Computed values

[rev-vdW-DF2//r²SCAN+rVV10] H-passivated Si(111) slab, one H per top Si atom, with 5.2 H per square nanometre adsorbed on it, reaction 1/2 H2(g) → H(surface), 1.15 nm² cell (remark: r2SCAN+rVV10 missed its lab check on metals; a rebuilt layer, which a real surface needn't reach): mean reaction energy between 3.5 nm⁻² and this coverage = -0.06 eV